Calculated properties

orthorhombic SrMgSnSe4 (space group No. 43) was studied in r²SCAN+rVV10, where its electron density of states mass equals 1.4 m_e, its effective density of conduction states at 300 K equals 4e+19 per cm³, its distance to the next conduction band equals 0.00 eV, its hole mass equals 1.3 m_e, its hole density of states mass equals 2.4 m_e and its effective density of valence states at 300 K equals 9.6e+19 per cm³.